Crystal  System  Functional  Result
aqueous species Fe(C$_6$H$_4$O$_2$)(OH)(H$_2$O)$_2$⁻  distorted trigonal bipyramidal, quintet, ligand bound by 2 phenolic O; ligand, in any protonation state: catecholate  ωB97M-V/SMD//B3LYP-D4 with no outer waters  intrinsic atomic orbital charge on Fe 1.36 e; intrinsic atomic orbital charge on the catecholate ligand -1.71 e; intrinsic atomic orbital charge on the hydroxide ligand -0.79 e; mean intrinsic atomic orbital charge per water ligand 0.07 e; intrinsic atomic orbital charge on the most positive H 0.429 e; spin population on Fe 3.74
aqueous species FeCl$_2$(OH)(H$_2$O)$_2$⁻  trigonal bipyramidal, quintet  ωB97M-V/SMD//B3LYP-D4 with no outer waters  intrinsic atomic orbital charge on Fe 1.30 e; mean intrinsic atomic orbital charge per Cl ligand -0.81 e; intrinsic atomic orbital charge on the hydroxide ligand -0.78 e; mean intrinsic atomic orbital charge per water ligand 0.05 e; intrinsic atomic orbital charge on the most positive H 0.418 e; spin population on Fe 3.73